Computed values

We ran r2SCAN+U on FeEuCaSbO6 (Pm) and found that its electrons per atom (filled shells, Eu 5d) is 1.0, its band centre from the Fermi level (filled shells, Eu 5d) is -4.68 eV, its electrons per atom (filled shells, Eu 4f) is 6.5, its band centre from the Fermi level (filled shells, Eu 4f) is -0.67 eV, its electrons per atom (filled shells, Fe 3d) is 5.9 and its band centre from the Fermi level (filled shells, Fe 3d) is -5.67 eV.
When CrTeSe (C2/m) is calculated with r2SCAN+rVV10, the mean Bader charge (Cr) is 1.07 e, the mean Bader charge (Te) is -0.36 e and the mean Bader charge (Se) is -0.71 e.
When SrPt3In3 (Pmmn) is calculated with r2SCAN meta-GGA, the states at Fermi level with spin-orbit coupling is 0.46 per eV per atom.
We ran r2SCAN meta-GGA on Ni6Ga2H (Fm-3m) and found that its permittivity at 633 nm (ε1) is -15 and its permittivity at 633 nm (ε2) is 25.
When La3Ga2Al3 (Cmcm) is calculated with r2SCAN meta-GGA, the electrons per atom (filled shells, Ga 4p) is 2.3, the band centre from the Fermi level (filled shells, Ga 4p) is -2.04 eV, the electrons per atom (filled shells, Al 3p) is 2.1 and the band centre from the Fermi level (filled shells, Al 3p) is -1.97 eV.
We ran r2SCAN+U on AlGaCoO4 (P4122) and found that its gap slope with pressure is 22.3 meV/GPa, its calculated gap slope with log volume is -4.54 eV, its calculated least direct gap slope with log volume is -4.54 eV, its log moment slope with log volume is 0.03 and its hydrostatic bulk modulus is 204 GPa.
When Ta3TeBr7 (Cm) is calculated with r2SCAN+rVV10 shifted to the HSE06 gap, the calculated onset above band gap is 0.02 eV, the onset of direct absorption at 10 per μm is 1.58 eV, the direct absorption at 589 nm is 0.00 per μm and the efficiency of an ideal solar cell 0.5 μm thick by direct absorption is 22.9 %.
We ran r2SCAN shifted to the HSE06 gap on SnCdCuO4 (Imma) and found that its refractive index at long wavelengths is 2.02, its electronic permittivity is 4.09, its refractive index at 589 nm is 2.10, its birefringence at long wavelengths is 0.085, its birefringence at 589 nm is 0.106 and its onset of direct absorption at 1 per μm is 3.11 eV.
We ran r2SCAN+rVV10 on C4H7NO2S (P212121) and found that its bulk modulus is 20 GPa.
When Ba5Ru2O11 (C2/c) is calculated with r2SCAN meta-GGA, the distance to the next valence band of its spin is 0.00 eV.
We ran r2SCAN+rVV10 on PuZnRbTe3 (Cmcm) and found that its hole mass (along c) is 0.22 m_e, its hole mass (along a) is 1.0 m_e and its hole mass (along b) is 2.1 m_e.
When PtCoFe2 (P4/mmm) is calculated with r2SCAN meta-GGA, the unscreened plasma energy of free electrons is 4.06 eV, the least unscreened plasma energy over polarisations is 2.23 eV, the lowest plasmon is 20.98 eV, the plasmonic quality −ε1/ε2 at 633 nm is 0.14, the sunlight absorbed by an opaque piece is 35 % and the daylight through a 10 nm film is 14 %.